Computed values

InScS$_{2}$ (P6$_{3}$/mmc, hexagonal), biaxial ε$_{∥}$ = -1%, (10-10) plane by DFT (r2SCAN) => volume 22.2 Å³/atom
PbCdCl$_{6}$ (R-3, rhombohedral) by DFT (r2SCAN) => volume 26.2 Å³/atom
Zn$_{4}$MgS$_{4}$Se (Imm2, orthorhombic) by PET-MAD-S 1.6 (machine-learned potential) => volume 20.8 Å³/atom
YTeF (P4/nmm, tetragonal) by DFT-PBEsol => volume 19.9 Å³/atom